{"formula": "trigonal CoNi2Si6", "sg": "P-3m1", "xc": "PBE", "remark": "doubtful: it includes the strain energy of another functional's geometry", "formation energy from the elements [eV per atom]": -0.38}